Calculated properties

We ran B2GP-PLYP-D3(BJ)//ωB97X-D3(BJ) on the gas-phase dissociative electron attachment e⁻ + Ti(NHMe)(NMe2)3 → Ti(NHMe)(NMe2)2 + NMe2⁻ (remark: not checked against measurements) and found that its thermochemical threshold Eth(0 K) is 3.13 eV. When an O atom (bonded to 2 In and 2 Ga; 3.52 Å from the defect) at an O vacancy with one H 2.7 Å away (charge -1; as H on metal; the missing O was bonded to 1 In and 2 Ga; the metals nearest to the vacant site are Ga at 0.8 Å, In at 2.3 Å, Ga at 2.8 Å, Ga at 3.2 Å and Ga at 3.5 Å) in amorphous In-Ga-O with In:Ga = 1:2 is calculated with r2SCAN (remark: such values missed their lab check; a learned potential made the glass; metals trap two of the electrons, and in HSE06 such forms are almost never as stable as charge +1), the C_Q (e²qQ/h) of ¹⁷O is 3.24 MHz and the EFG asymmetry parameter η is 0.27. We ran HSE06 on r²SCAN geometries on an O atom (bonded to 2 In, 1 Ga and 1 Zn at 1.95 to 2.27 Å) in amorphous 5:1:6 indium-gallium-zinc oxide (pristine structure from quench run 6) (remark: such values missed their lab check; a learned potential made the glass; the sign means little, as η is near 1) and found that its C_Q (e²qQ/h) of ¹⁷O is 2.30 MHz. We ran r²SCAN with HSE06 band edges on an O interstitial (O_i) in cubic ordered ZnSe0.25S0.75 [#215] (alloy with an ordered atomic arrangement) (remark: a lower state may be missing) and found that its ZPL of the conduction-band-to-defect transition (initial charge state +1) is 2.64 eV, its reorganisation energy λ for electron capture by a centre of charge +1 is 0.40 eV, its average phonon energy for electron capture in charge state +1 is 56 meV, its lower bound on the Huang–Rhys factor S for electron capture in charge state +1 is 7.0, its configuration-coordinate crossing-point barrier for electron capture by the +1 charge state is 3.17 eV and its PL band width W(300 K) for electron capture by the +1 state is 0.40 eV. We ran RPBE on Mn at the coincidence boundary between Cu (111) and Mo (110) (areal solute density 1/1.11 nm⁻², commensurate 10:8 surface cells, θ = 5.3°, ε(Mo) = 0.3%, -1.7%) (remark: not checked against measurements; an idealized interface, with no sites tried inside the Mo) and found that its E_seg,min (from a bulk Cu substitutional site, negative if bound) is -0.20 eV. When the atomic H adsorbate on the TiSi (210) facet terminated by both Si and Ti (axes b < c < a, 1.0 H atoms/nm², most stable site) is calculated with RPBE on rescaled rev-vdW-DF2 geometries (remark: the same calculation in rev-vdW-DF2 missed its lab check on pure metals), the E_ads(H) vs. ½ H2(g) (exothermic if < 0) is -0.08 eV. When an anatase-based superlattice with TiO2 and SnO2 layers parallel to the (001) plane (alternating 5 and 1 cation layers, stress-free, space group I-4m2) is calculated with PBEsol (remark: not checked against measurements), the lowest optical phonon frequency at q = 0 (36-atom cell, no non-analytic correction) is 50 1/cm and the ω_max(Γ) (optical modes, 36-atom cell, no LO-TO splitting) is 808 1/cm. We ran r2SCAN on a F interstitial adjacent to Si at the Ga position (F_i–Si_Ga) in monoclinic indium gallium zinc oxide [#10] (ordered-cation model, N↑ − N↓ equivalent to 1 μB at q = +1 and 0 μB at q = 0, q = 0 not in its lowest-energy configuration but a metastable one) (remark: the same atoms are lower as another defect; one vibration describes it poorly; one charge would lose its carrier to a band; such barriers missed their lab check, and real ones can be far lower) and found that its ΔEb for electron capture, q = +1 (classical, from potential energy curves along the configuration coordinate) is 0.15 eV.